Calculated properties

1. GaAs, Au at the Ga position, q = 0, S = 1, approx. C3v: HSE06 (remark: the ground state is unsure; sensitive to the k-mesh) sum of As atomic spin populations 1.44 electrons, sum of Au atomic spin populations 0.33 electrons, sum of Ga atomic spin populations 0.23 electrons